Crystal, Theory, Remark, Activation barrier relative to the adsorbed reactant [eV]
the reaction Al(N(CH3)2)F* → Al(N(CH3)2)* + F* on Al-terminated Al3Ti(110), optB88-vdW//rev-vdW-DF2, the same calculation in rev-vdW-DF2 missed its lab check, 1.03